Computed values

rev-vdW-DF2 run on reaction N₂H₄* → NH₂NH* + H* on Ru(101̄5) precovered with 1.2 DMBD per nm², 1.69 nm² cell, dmbd: 2,3-dimethylbutadiene (remark: not checked against measurements) finished: reaction energy (each species adsorbed separately) = -0.55 eV
PBE0-D3(BJ) on r2SCAN+rVV10 geometries run on amorphous Hf2Si2O5N2, reaction Si-N + HCl → Si-Cl + H-N of one molecule with one Si-N bond, mean over 3 typical bonds (remark: the same calculation in r2SCAN+rVV10 missed its lab check on reaction energies; a learned potential made the glass; the search is unsure in glasses with a metal; many such bonds gave no path; at some sites the attacked bond doesn't fully break) finished: reaction energy (from the free gas and the empty glass, negative if favourable) = 0.69 eV
optB88-vdW//rev-vdW-DF2 run on reaction H2* + I* → HI* + H* on Al/Cu-terminated θ-CuAl2(101) (remark: not checked against measurements) finished: reaction energy (each species adsorbed separately) = 1.26 eV
rev-vdW-DF2 run on iodine loss from adsorbed MoOI₂ (MoOI₂* → MoOI* + I*) on the Mo/Si-terminated (110) slab of tetragonal MoSi₂ (remark: this method puts whole depositions too far uphill) finished: reaction energy (each species adsorbed separately) = 0.36 eV
RPBE//rev-vdW-DF2 run on bond-breaking step BH₃* → BH₂* + H* on iodine-precovered molybdenum (321), 6.3 I nm⁻², surface cell area 1.11 nm² (remark: not checked against measurements) finished: reaction energy (each species adsorbed separately) = -0.39 eV
RPBE//rev-vdW-DF2 run on the reaction Ni(iPr-amd)* → Ni(CH3CH(CH3)NC(CH3)NC(CH3)CH3)* + H* on Al-terminated Ni2Al3(10-11), iPr-amd: N,N'-diisopropylacetamidinate (remark: this method puts whole depositions too far uphill) finished: reaction energy (each species adsorbed separately) = -0.29 eV
rev-vdW-DF2 run on reaction Rh(CH2CHCHCH2)(Cp)* + O* → Rh(CH2CHCHCH)(Cp)* + OH* on Rh(100) (remark: this method puts whole depositions too far uphill; an adsorbate's ring lies on the surface, and has nearly left its metal) finished: reaction energy (each species adsorbed separately) = -0.39 eV
rev-vdW-DF2 run on the reaction C2H4* → CH2CH* + H* on Al/Ru-terminated RuAl(110) (remark: not checked against measurements) finished: reaction energy (each species adsorbed separately) = -0.19 eV
r2SCAN+rVV10 run on hydrogenated amorphous silicon carbonitride (a-SiCN:H, 21 at.% H, Si₄₆N₃₂C₂₆H₂₈ cell), reaction Si-H + HCl → Si-Cl + H2 of one molecule with one Si-H bond, at a 1.49 Å scissile bond chosen as representative, where the attacked silicon has 1 H, 1 N and 2 C ligands and the leaving hydrogen binds 1 Si (remark: this method missed its lab check on reaction energies; the glass is a bond-switching model; other bonds change too; this glass's gap and easiest reactions may be those of defects) finished: reaction energy (from the free gas and the empty glass, with the by-product removed to the gas, negative if favourable) = -1.04 eV
r2SCAN+rVV10//rev-vdW-DF2 run on Ir(acac)3* + O* → Ir(acac)2* + CH₃C(O)₂CHC(CH₃)O* on Ir(100), acac: acetylacetonate (remark: this method puts whole depositions too far uphill) finished: reaction energy (each species adsorbed separately) = -2.26 eV
rev-vdW-DF2 run on the reaction CH2C* → CHC* + H* on Si/Ti-terminated Ti5Si3(0001) (remark: not checked against measurements; the program warned about an electronic state; an adsorbed atom has sunk below the surface) finished: reaction energy (each species adsorbed separately) = -1.54 eV
ωB97M-V//r2SCAN+rVV10 run on otherwise clean AlAs(110), reaction Al(CH3)2* → AlCH3* + CH3* (decomposition of an adsorbed fragment; the group's CH3 moves to a surface Al atom that is bonded to its site, and its Al atom bonds to a surface As atom that is two bonds from its site) at two bonded surface atoms (Al-CH3 and As-Al(CH3)2), 1.36 nm² cell (remark: not checked against measurements; the surface rearranged as it relaxed) finished: reaction energy = 0.12 eV, reaction energy (to the product, at the best site found) = 0.01 eV
HSE06-D3(BJ)//r2SCAN+rVV10 with a CCSD(T) cluster correction run on Ge(111), with one H on each top Ge atom, etch step (*Ge)SiF3 → *GeF + SiF2(g) (SiF2 leaving), 1.25 nm² cell (remark: r2SCAN+rVV10 missed its lab check on desorption) finished: reaction energy (to the separated products) = 3.06 eV, desorption energy of the gaseous product = 0.38 eV
RPBE//r2SCAN+rVV10 run on bare Si₀.₅Ge₀.₅(100) surface, buckled-dimer p(2×2) phase, etch step (*Ge)(*GeF)(*Si)SiF → (*Ge)(*Si)SiF2 + *Ge (F moving from its neighbour; once the site has reacted with 1 F2), 1.22 nm² surface cell (remark: not checked against measurements; one random arrangement of the alloy) finished: reaction energy = 0.21 eV
RPBE//r2SCAN+rVV10 run on Si(110):H (1 H per top Si), etch step H(g) → H (on the site's neighbour Si), with the surface's Si-Si parted (the first reaction of H• near the Si-Si chain bond of (*Si)(*SiH)2SiH), 1.25 nm² surface cell (remark: not checked against measurements) finished: reaction energy (from the separated reactants to the product) = -0.88 eV
ωB97M-V//r2SCAN+rVV10 run on hydroxylated bixbyite In2O3(111), with 3.4 bridging OH per nm², reaction O-H* + O-In(OH)2* → (O)2In(OH)* + H2O (condensation; following O-H* + InMe3 → O-InMe2* + CH4 and then O-InMe2* + H2O → O-InMe(OH)* + CH4 and then O-InMe(OH)* + H2O → O-In(OH)2* + CH4; the grafted In is bonded to one O and one OH of the surface), 1.78 nm² cell (remark: not checked against measurements) finished: reaction energy (to the separated products, at the best site found) = 1.44 eV
rev-vdW-DF2 run on CH₃I* → CH₃* + I* on the Ni/Si-terminated NiSi(010) surface (lattice parameters b < a < c) (remark: not checked against measurements) finished: reaction energy (each species adsorbed separately) = -1.80 eV
r2SCAN+rVV10//rev-vdW-DF2 run on the reaction Al(CH3)3* → Al(CH3)2* + CH3* on Al-terminated Al3Ti(110) precovered with 17.1 Al per nm², 1.4 nm² cell (remark: this method puts whole depositions too far uphill) finished: reaction energy (each species adsorbed separately) = -0.21 eV
rev-vdW-DF2//r2SCAN+rVV10 run on clean cobalt (0001) surface, reaction SiHMe3 → SiMe3* + H* (dissociative adsorption), 0.84 nm² surface cell (remark: not checked against measurements) finished: reaction energy (from the separated reactants to the product) = -1.26 eV, reaction energy (from the separated reactants to the product, at the best site found) = -1.40 eV
rev-vdW-DF2 run on reaction Hf(MeCp)* → Hf* + (MeCp)* on Si-terminated HfSi(210) (axes b < c < a) (remark: this method puts whole depositions too far uphill) finished: reaction energy (each species adsorbed separately) = 1.47 eV
r2SCAN+rVV10//rev-vdW-DF2 run on the reaction AlH(CH3)2* → AlH(CH3)* + CH3* on Al/Co-terminated CoAl(110) precovered with 14.3 Al per nm², 0.91 nm² cell (remark: this method puts whole depositions too far uphill; it may split as it lands; the slab's lower magnetic state isn't used) finished: reaction energy (each species adsorbed separately) = -0.35 eV
rev-vdW-DF2 run on reaction Co(CH3C(O)CC(CH3)O)(acac)2* → Co(acac)2* + CH3C(O)CC(CH3)O* on Co/Si-terminated CoSi2(110), acac: acetylacetonate (remark: this method puts whole depositions too far uphill; the surface itself rearranges) finished: reaction energy (each species adsorbed separately) = -0.90 eV
r2SCAN+rVV10 run on Ta(110) with 3.3 F per nm² on its terrace, etch step *TaF3 + *F → TaF4(g) (the Ta is an adatom, and takes F from the terrace), 1.23 nm² cell (remark: not checked against measurements; the initial surface has a lower form) finished: reaction energy (to the adsorbed products, before desorption) = 0.08 eV, reaction energy (to the adsorbed product in its lowest form found) = -0.19 eV
optB88-vdW//rev-vdW-DF2 run on SiH₄* + I* -> SiH₃* + HI* step on the Si-terminated Mo₅Si₃(110) slab (remark: not checked against measurements) finished: reaction energy (each species adsorbed separately) = 1.27 eV